First-principles data

Mn<sub>5</sub>Ge (No. 65), (100) face, film thickness 5.6 Å | r²SCAN | magnetic moment 2.6 μB per atom
SrFeCr2O8 (P-3) | r²SCAN | lattice constant a 5.404 Å | lattice constant c 6.754 Å
ZrVI6 (P-31m) | HSE06+D3(BJ) (remark: not the ground state) | computed widest gap near the Fermi level 1.555 eV | computed gap between filled and empty levels 1.555 eV | largest spin moment on one atom 2.709 μB
Al<sub>4</sub>GaN<sub>5</sub> (No. 8), neutral nitrogen monovacancy (site 2 of 5), cell size N<sub>atoms</sub> = 50 | r²SCAN50 (remark: doubtful) | computed widest gap near the Fermi level 3.271 eV
NiPt<sub>3</sub>Ti<sub>4</sub>Ge<sub>4</sub> (No. 38), neutral germanium monovacancy (next to 4 Pt), 24-atom supercell, elemental reference states | PBEsol | formation energy 3.8 eV
AuPdV (No. 107) | HSE06 (remark: doubtful: it includes the strain energy of another functional's geometry) | formation energy -0.1 eV per atom
VCa<sub>2</sub>N<sub>3</sub> (No. 36), tantalum incorporated on the vanadium sublattice, 1 in every 6 substituted | r²SCAN | substitution energy -0.5 eV
Ir<sub>2</sub>Ta (No. 65) | PBEsol | elastic Debye temperature 374.6 K
anti-B-sesquioxide-type Mg3N2 (C2/m), (001) surface, 10.6 Å film | TASK | computed smallest direct gap 0.315 eV; vs experiment: bulk Mg3N2 (anti-bixbyite, Ia-3): band gap = 2.8 eV
AgCo<sub>2</sub>Sc<sub>5</sub> (No. 69), cadmium incorporated on the silver sublattice, 1 in every 4 substituted | HSE06 | density of states within about 0.4 eV of the Fermi level 0.733 states/eV per atom
delafossite silver aluminum oxide (No. 166), rhodium incorporated on the aluminum sublattice, 1 in every 13 substituted | r²SCAN | substitution energy 5.8 eV
LaNiRuGe2 (I-4m2), (100) surface, 6.1 Å film | LDA | density of states within about 0.2 eV of the Fermi level 0.550 states/eV per atom
CoNi7 (Fm-3m), Pd substituting for Ni (next to 12 Ni), 1 in 28 | OFR2 | density of states within about 0.4 eV of the Fermi level 1.291 states/eV per atom | spin polarisation near the Fermi level -71.99 % | net spin moment of the cell 25.12 μB | largest spin moment on one atom 1.779 μB
La2PdAgGe2 (P-6m2) | SevenNet-l3i5 (machine-learned potential) | bulk modulus 73 GPa
Cu<sub>2</sub>AgLiBa<sub>2</sub>As<sub>4</sub> (No. 115) | MS0 | density of states within about 0.4 eV of the Fermi level 0.358 states/eV per atom
HfPd2Au (P4/mmm), neutral Hf-on-Au antisite, 32-atom cell | r²SCAN+SOC | density of states within about 0.4 eV of the Fermi level 0.408 states/eV per atom